DFT results

formula	system	theory	interatomic separation r(As-Se) for the 4 Se atoms closest to As [Å]	As–Se bond-stretching stiffness for each of the 4 Se atoms closest to As [eV/Å²]
zinc-blende ZnSe	As incorporated on the Zn sublattice (As(Zn)), q = +1	r2SCAN	2.60	3.2